First-principles data

DFT-r2SCAN gives a neutral Si monovacancy in Ge3Si3N8 (No. 159) (28-atom supercell, referenced to the pure elements) a defect formation energy of 11.7 eV.